Simulation summary

near-interfacial arsenic vacancy in the Al2O3/In0.5Ga0.5As(110) system, In0.5Ga0.5As side of interface 1 (upper (110) face, against Al2O3), 5.0 Å deep, coordinated by 2 Ga + 2 In; HISS (remark: one site in one model; one charge is only metastable; includes a wider rearrangement of the stack; not converged with the cell's size; the same calculation in HSE06 missed its lab check); ε(-1/-2) − E_VBM, In0.5Ga0.5As 1.21 eV; ε(-1/-3) − E_VBM, In0.5Ga0.5As 1.10 eV; ε(-2/-3) − E_VBM, In0.5Ga0.5As 0.99 eV